DFT results

Formula, Space group, System, expt., Method, Remark, Result
orthorhombic MoCoIr2, "Cmcm, no. 63", 193Ir Mössbauer resonance, -, r2SCAN meta-GGA, -, quadrupole splitting (Ir) 0.76 mm/s; field gradient Vzz (Ir) 4.91 ×10²¹ V/m²; field gradient's asymmetry (Ir) 0.22
Au(001)/rutile-structured TiO2(110) interface, -, -, "Au on TiO2: work of adhesion 0.54 J/m² ((110) face, solid metal particles, ultrahigh vacuum, GISAXS particle shape)", r²SCAN+rVV10, this method failed a lab check: a work of adhesion's change between two substrates, work of separation 0.61 J/m²; work of adhesion (at most twice the metal's surface energy) 0.61 J/m²; contact angle 124 degrees